Simulation summary

Compound & Case & Method & Solute-to-nearest-W distance for the S solute [Å] & Atoms-in-molecules (AIM) charge of the S solute atom [e] & Voronoi cell volume of the S solute [Å³] \\
\hline
S at the Σ5 (210)[001] symmetric tilt grain boundary in bcc W & most stable site, one solute atom per 0.90 nm² & r2SCAN meta-GGA & 2.37 & -1.20 & 15.1 \\